- Hf2Mn3Al in R-3m, (01-15) surface: r2SCAN surface energy 1.97 J/m2
- NbV5Au2 in P-4m2, (221) surface: r2SCAN surface energy 2.45 J/m2
- V7Tc7Ni3Al4B14 in Amm2, (115) surface, no spin: r2SCAN surface energy 2.46 J/m2
- ilmenite-type CuVO3 in R-3, (0001) surface: r2SCAN surface energy 0.54 J/m2
- TiO2 in I-42d, (110) surface: r2SCAN (remark: perhaps lowered by a distortion) surface energy 1.02 J/m2; vs experimental value: TiO2 (rutile, P42/mnm): mean surface energy = 2.2 J/m² (calorimetry)
- Mn3Co in Cmcm, (131) surface: r2SCAN surface energy 2.20 J/m2
- willemite-II silicon nitride(110): r2SCAN surface energy 2.78 J/m2; vs experimental value: Si3N4 (phase not stated): mean surface energy = 1.8 J/m² (clean powder surface)
- BaBi2O5(041) in #63: r2SCAN (remark: perhaps lowered by a distortion) surface energy 0.48 J/m2
- HgCoF6(210) in #225: r2SCAN surface energy 0.33 J/m2
- GaVO2(01-15) in #166: r2SCAN surface energy 1.09 J/m2
- Fe2RuPd(210) in #225: r2SCAN surface energy 2.46 J/m2
- TcRu3 in Pmm2, (101) surface: r2SCAN surface energy 3.08 J/m2
- Sc2Mn3Si(001) in #5: r2SCAN surface energy 1.79 J/m2
- S in R-3, (13-41) surface: r2SCAN+rVV10 surface energy 0.19 J/m2
- Ca3FeO5(10-10) in #194: r2SCAN surface energy 0.76 J/m2
- β-bismuth oxide(101): r2SCAN surface energy 0.37 J/m2